[MACE-MPA-0 (machine-learned potential)] Al2TiSr3O9 (P-3m1), +1% biaxial strain in the (0001) plane: volume per atom = 12 Å^3/atom
[PET-OMat-S (machine-learned potential)] Pd2Tl3 (P-3m1), -0.8% biaxial strain in the (10-10) plane: strain-induced change in total energy = 0.609 meV atom⁻¹, direction-averaged in-plane stress σip (positive for tension) = -0.544 GPa
[DFT (PBEsol)] Cd2BaSb (P4mm): formation energy per atom = -0.4 eV/atom
[PET-OMAD-S (machine-learned potential)] Sn2PbMgS3Se (Pm) (remark: without LO-TO splitting): ω_max(Γ) = 233 cm^-1